Calculated properties

[PBE0-D3(BJ) on r2SCAN+rVV10 geometries] non-crystalline La2Si2O7, reaction La-O + H2 → La-H + H-O of one molecule with one La-O bond, single representative site, r(La–O) = 2.53 Å, 8 O on the attacked La, 4 La on the leaving O, angles to the bond 93°/103°/111° (remark: a learned potential made the glass): calculated E_LUMO − E_HOMO at Γ for the starting cell without the molecule = 6.69 eV, calculated reactant-state energy gap of the cell at the Gamma point (molecule alongside) = 6.75 eV, calculated Γ-point band gap of the cell at the transition state = 5.46 eV, calculated Eg(Γ) of the product cell = 5.46 eV
[PBEsol] Ni2Si (amorphous), melt-quenched, collinear ferromagnetic initialisation (remark: a learned potential made the glass): mean site moment size = 0.00 μ_B, largest local magnetic moment magnitude = 0.00 μ_B
[LC-ωPBE-D3(BJ)/SMD//B3LYP-D4] the aqueous cleavage of the Ga-N bond of Ga(OH)2(H2O)-NH2 (a cluster model of GaN) by acid hydrolysis with H3O⁺, 3 further explicit waters, etchant at 1 mol/L, hydrolysis (remark: this method missed its lab check; includes the metal's uptake of water; the metal may hold too few waters): Gibbs energy change ΔG for forming the prereaction complex from the separated reactants at 25 °C = -9.2 kJ mol⁻¹
[HISS] beta-Ga2O3 (C2/m), vanadium (V, which isn't a vacancy) on Ga's site, on the Ga site with 6 O neighbours at a mean 2.00 Å, net spin 1 μB at charge +1 and 2 μB at charge 0 (remark: this method missed its lab check): (+/0) CTL above the VBM = 2.54 eV, (+/0) CTL below the CBM = 2.85 eV
[r2SCAN molecular dynamics] non-crystalline SiO2 with OH, in reconstructed form, one impact of a neutral 25 eV Ar atom, normally incident, aimed 1.06 Å from O at depth 2.2 Å and 1.50 Å from Si at depth 2.4 Å, substrate temperature 0 K, depths relative to the highest substrate atom, negative above it (remark: the total energy wasn't well conserved; one trajectory, not a mean; a learned potential made the glass): kinetic energy of the target slab 36 fs into the simulation = 6.88 eV, kinetic energy of the target slab 46.5 fs into the simulation = 4.23 eV, kinetic energy of the target slab 87 fs into the simulation = 10.51 eV, kinetic energy of the target slab 147 fs into the simulation = 8.94 eV, kinetic energy of the target slab 180 fs into the simulation = 9.98 eV, kinetic energy of the target slab 229.5 fs into the simulation = 9.53 eV
[r2SCAN+rVV10] (0001)-oriented β-Si3N4 with 6.0 NH2 and 6.0 NH surface species per nm², band of the Mo-N stretch of N bonded to two C and Mo (mixed with the skeletal bend at Mo bonded to four N; the higher in wavenumber of 2 such; one mode per cell) at the reacting site after the step N-H* + Mo(NtBu)2(NMe2)2 → N-Mo(NtBu)2(NMe2)* + HNMe2, cell area 1.5 nm² (remark: the product may have lower forms): bond length averaged over the stretching bonds = 1.968 Å, Cartesian interatomic force constant along the bond = 17.6 eV/Å², contrib. of named motion to band = 19 %
[harmonic transition-state theory on r2SCAN+rVV10//rev-vdW-DF2] reaction H2* → 2 H* on Si-terminated C54-TiSi2(111) precovered with 10.3 Cl per nm², surface cell area 1.36 nm² (remark: the same calculation in rev-vdW-DF2 missed its lab check on clean surfaces' barriers; the layer has a lower arrangement that the search missed; the barrier may be far too high, as the path may not begin at the reactant's lowest pose; the surface itself rearranges; counts from the reactant's rearranged layer; the top may be too high, as its layer is in a higher form than the reactant's; may include a further rebuilding of the surface): log10 of the probability of reaction per impinging gas molecule at 300 °C, provided the layer does not block it = -5.1
[r2SCAN ΔSCF] zincblende gallium arsenide, antisite As on the Ga sublattice complexed with substitutional S on the As site (AsGa–SAs), charge +1, atom: As with 3 As at 2.48 to 2.49 Å and 1 S at 3.05 Å, part of the defect (remark: such values missed their lab check; one k-point can split like atoms by about 0.3 eV): ΔEB(As 3d) relative to the perfect crystal = 1.15 eV, initial-state term of ΔEB(As 3d) (defective minus perfect crystal) = 1.20 eV, screening contribution to the As 3d binding-energy shift with respect to the pristine crystal = -0.05 eV
[r2SCAN+rVV10] a single N adatom on Ta(100): adatom–Ta bond length (shortest) at the most stable site = 2.18 Å, adsorption height at the most stable site, measured from the clean surface's topmost atom = 0.55 Å, Bader charge at the preferred adsorption site = -1.72 e, absolute Hirshfeld spin moment of the adatom at its most stable site = 0.00 μ_B
[HSE06] V_O–N complex near the a-ZrO2/a-Al2O3 interface, 0.1 Å from interface 1 on the amorphous Al2O3 side (remark: one site in one model): total spin magnetization in charge state -1 = 0.00 μ_B, shortest bond length of the N atom, to Al, charge state -1 = 1.796 Å, IAO partial charge on N (charge state -1) = -1.03 e
[LAK on r2SCAN geometries] a-In-Ga-O (cation ratio In:Ga = 2:1), O atom (bonded to 1 In and 2 Ga; 2.71 Å from the defect) at an O vacancy holding one H (charge +1; as H on metal; the missing O was bonded to 1 In and 2 Ga; nearest metals In at 1.6 Å, Ga at 1.9 Å, Ga at 3.2 Å, In at 3.2 Å and Ga at 3.3 Å) (remark: such values missed their lab check; a learned potential made the glass; includes a lasting rearrangement of the glass): ¹⁷O C_Q = 4.90 MHz
[transition-state theory with Eckart tunneling on ωB97M-V//ωB97X-D3(BJ)] gas-phase protolysis Ru(dmpd)2 + CH3OH → Ru(CH3O)(dmpd) + Hdmpd, Hdmpd: 2,4-dimethyl-1,3-pentadiene, dmpd: 2,4-dimethylpentadienyl (remark: this method missed its lab check on rates): log10 rate constant (cm3 molecule-1 s-1, 100 °C, high-P limit) = -25.7, log10 rate constant (cm3 molecule-1 s-1, 200 °C, high-P limit) = -23.0, log10 rate constant (cm3 molecule-1 s-1, 300 °C, high-P limit) = -21.5, log10 rate constant (cm3 molecule-1 s-1, 400 °C, high-P limit) = -20.4
[collision-limit rate theory on ωB97M-V//ωB97X-D3(BJ)] gas-phase ligand exchange via proton transfer IrCl3 + CH3CH(CH3)OH → Ir(CH3CH(CH3)O)Cl2 + HCl (remark: this method missed its lab check on rates; no saddle was found, and the real rate may be far lower; needs a change of spin, so may be far slower; the pair may be trapped as a complex; strong spin-orbit coupling is left out): log10 of the upper limit to the high-pressure rate constant (cm³ molecule⁻¹ s⁻¹) for the singlet pathway at 100 °C = -13.0, log10 of the upper limit to the high-pressure rate constant (cm³ molecule⁻¹ s⁻¹) for the singlet pathway at 200 °C = -12.8, log10 of the upper limit to the high-pressure rate constant (cm³ molecule⁻¹ s⁻¹) for the singlet pathway at 300 °C = -12.7, log10 of the upper limit to the high-pressure rate constant (cm³ molecule⁻¹ s⁻¹) for the singlet pathway at 400 °C = -12.6
[HSE06] C on O's site with added F near the interface of amorphous SiO2 on amorphous InGaZnO4, 4.0 Å into the amorphous InGaZnO4 from interface 1 (remark: one site in one model; includes a wider rearrangement of the stack; an unsure charge correction; not checked against measurements): binding energy relative to interstitial F 5.1 Å into amorphous InGaZnO4, bound positive, Fermi level at the amorphous InGaZnO4 valence band edge = 1.12 eV, Eb (positive if bound) vs. interstitial F 5.1 Å into amorphous InGaZnO4, EF at mid-gap of amorphous InGaZnO4 = 1.12 eV, binding energy versus interstitial F 5.1 Å into amorphous InGaZnO4, positive if bound, n-type limit with EF at the a-InGaZnO4 CBM = 1.09 eV
[r2SCAN] one nitrogen atom introduced into the amorphous Ta50C25N25 structure, one amorphous cell, energetically most favourable site, Ta 2.00 Å, Ta 2.11 Å, Ta 2.24 Å, Ta 2.35 Å, Ta 2.37 Å nearby (remark: a most stable site has a host atom moved to another place, and a lower one may have been missed; a learned potential made the glass): N vib. freq. (lowest of 3, fixed host) = 383 1/cm, N local vibrational mode (LVM) frequency (middle of three, fixed host) = 495 1/cm, N vibrational frequency (frozen host, highest of three modes) = 708 1/cm
[r2SCAN on HSE06 geometries] diamond cubic Si (Fd-3m), Al on Si's site next to Se on Si's site, charge 0, spin 1/2, about C3v symmetry, nucleus: Si with 4 Si at 2.36 Å, 3.7 Å from the atom with the most spin, mean of 6 alike (remark: probably depends on the cell's size): spin-up minus spin-down electron count in the atom's Voronoi cell = 0.013 electrons
[HSE06 on r2SCAN geometries] amorphous oxide with a metal composition of In:Ga:Zn = 2:1:2, O atom (bonded to 3 In; 3.34 Å from the defect) at an O vacancy (charge +2; the missing O was bonded to 2 In and 1 Ga; nearest metals Ga at 2.0 Å, In at 2.2 Å, In at 2.5 Å, Ga at 3.3 Å and Zn at 3.6 Å) (remark: such values missed their lab check; a learned potential made the glass; includes a lasting rearrangement of the glass): ¹⁷O C_Q = 5.44 MHz
[HSE06 on r2SCAN geometries] amorphous oxide with a metal composition of In:Ga:Zn = 1:2:1, Zn atom (bonded to 4 O at 1.91 to 2.10 Å), sample 6, generated by quenching, no defect introduced (remark: such values missed their lab check; a learned potential made the glass): zinc-67 quadrupolar coupling C_Q = 24.1 MHz
[ωB97M-V/C-PCM//B3LYP-D4] Si(OSiH3)F2–OSiH3 + H2O (aqueous Si–O cleavage, SiO2 cluster model), microsolvated with 1 extra H2O, in neat H2O, associative (via adduct) (remark: this method missed its lab check): Gibbs energy of activation at 25 °C taken as the largest increase from the reactants or any preceding minimum = 78.2 kJ mol⁻¹, log10 of the Eyring rate constant per bond (s⁻¹) in pure water at 25 °C = -0.9
[r2SCAN-D4//ωB97X-D3(BJ)] the gas-phase protolysis SnCl4 + (CH3)2NNH2 → Sn(CH3N(CH3)NH)Cl3 + HCl: ΔH of reaction at 298 K = 59.2 kJ mol⁻¹
[PBEsol on r2SCAN geometries] excess Rh atom in non-crystalline La2O3, charge +2, Fermi level at the gap centre, ⟨lowest-energy site⟩ averaged over the simulation cells (remark: not checked against measurements; a learned potential made the glass; the glass settled further in some cells): solution energy relative to bulk Rh = 1.87 eV, E_sol vs. isolated Rh atom = -4.81 eV
[LAK on r2SCAN geometries] amorphous oxide with a metal composition of In:Ga:Zn = 3:1:2, O atom (bonded to 1 In, 1 Ga and 2 Zn; 3.87 Å from the defect) at interstitial H (charge -1; as H on metal; nearest metals Ga at 1.7 Å, In at 1.9 Å, In at 2.3 Å, Zn at 3.2 Å and Ga at 3.5 Å) (remark: such values missed their lab check; a learned potential made the glass; usually not the lowest form at this charge): ¹⁷O C_Q = 2.02 MHz
[rev-vdW-DF2] adsorbate-free monoclinic ZrO2(-111) surface, ordered monolayer of the amine C10H6F17N (R-NH2 → RNH2*, R = 1H,1H,2H,2H-perfluorodecyl), coverage 3.38 molecules nm⁻², 3 per surface cell: total number of gauche linkages in the tails = 0 per cell, ⟨N_bonds⟩ (molecule–surface) = 1 per molecule, average length of the bonds between the molecule's nitrogen and surface zirconium = 2.45 Å
[r2SCAN] an O vacancy near the interface of amorphous Y2O3 on amorphous SiO2, 1.3 Å into the amorphous Y2O3 from interface 1, at a site bonded to 4 Y, Fermi level at the VBM of amorphous Y2O3, against O2 molecules (remark: one site in one model; not converged with the cell's size; a lower structure may be missing; not checked against measurements): formation energy for a defect charge of +2 = 0.41 eV
[CCSD(T)//ωB97X-D3(BJ)] the gas-phase dissociative electron attachment e⁻ + CoCl2(NCMe) → CoCl(NCMe)⁻ (rearranged) + Cl, NCMe: acetonitrile (remark: not checked against measurements; a large triples correction): Eth (thermochemical, 0 K) = 2.21 eV
[dielectric-dependent r2SCAN hybrid on r2SCAN geometries] zinc oxide (ZnO) (P63mc), Sn on Zn's site at the threading screw (c-type) dislocation, b = [0001], line direction [0001], lowest-energy core found, one defect every 10.4 Å along the line (remark: the same calculation in r2SCAN missed its lab check in Si; the core shifts or is rebuilt, so it depends on the defects' spacing): defect–dislocation interaction energy at defect charge q = +2, with attraction counted as positive = 1.14 eV
[ωB97M-V//r2SCAN+rVV10] GaN(0001)-2×2, N adatom structure, H-covered, reaction Ga(CH3)3(g) + H* → Ga(CH3)2* + CH4(g) (exchange with a surface group; the molecule's C atom bonds to the surface group's H atom, and the rest of the molecule stays on the surface) at a surface N adatom, 1.05 nm² surface cell (remark: not checked against measurements): pre-reaction adsorption energy, negative when bound = -0.67 eV
[r2SCAN ΔSCF] a-Ga-Zn-O (cation ratio Ga:Zn = 5:1), O atom (of a hydroxyl; neighbours Ga at 1.94 Å (which has 3 O), Ga at 2.03 Å (6 O), Zn at 2.10 Å (5 O); H at 1.019 Å; 1.02 Å from the defect) at interstitial H (charge -1; as a hydroxyl; nearest metals Zn at 2.5 Å, Ga at 2.5 Å, Ga at 2.6 Å, Ga at 2.6 Å and Ga at 2.8 Å) (remark: a learned potential made the glass; metals trap two of the electrons; without the cell's charged background, about 0.2 eV higher per unit of positive charge): O 1s binding energy relative to the average for oxygen in the defect-free film = 0.49 eV
[r2SCAN + T-matrix and Boltzmann transport] indium gallium zinc oxide (ZnInGaO4) (R3m), substitutional Al on the Zn site (AlZn), modeled as ordered, q = +1 defects at 1E20/cm³, no phonon scattering by electrons or holes (remark: this method missed its lab check on dopants that give free carriers; the defect's scattering is probably a little low; the real, disordered material conducts heat much less well): lattice thermal conductivity along the c axis at 300 K = 16.2 W/m-K
[r2SCAN+rVV10] zinc-blende ZnS(110) covered with one H2S per outermost Zn, of which one third are split into SH and H, reaction S-H* + SiH3(NiPr2) → S-SiH3* + HNiPr2 (first ligand exchange), 1.22 nm² surface cell (remark: not checked against measurements; the reference surface relaxed to a lower form): pre-reaction adsorption energy, negative when bound = -0.47 eV, overall reaction energy, from separated reactants to separated products = 0.53 eV, ΔE_rxn from the separated reactants to the separated products, at the most favourable site found = -0.42 eV, reaction energy to the adsorbed product state, referenced to the separated reactants, before desorption = -0.67 eV, energy cost of desorbing the gaseous product from the surface = 1.19 eV
[r2SCAN] excess Mg atom in non-crystalline TiB2, largest-void insertion with ionic relaxation, mean of the per-site values (remark: a learned potential made the glass): QB(Mg), relaxed site = 1.61 e, VB(Mg), relaxed site = 5.4 Å3, magnetic moment of Mg at its equilibrium site = 0 μ_B, relaxed NN distance around Mg = 2.27 Å
[rev-vdW-DF2] the reaction Mo(CH3)Cl3* + H* → MoCl3* + CH4* on Mo(111) (remark: this method missed its lab check; only an estimate, as no saddle converged; further bonds break past the saddle): activation energy Ea (reference: reactants adsorbed separately) = 0.74 eV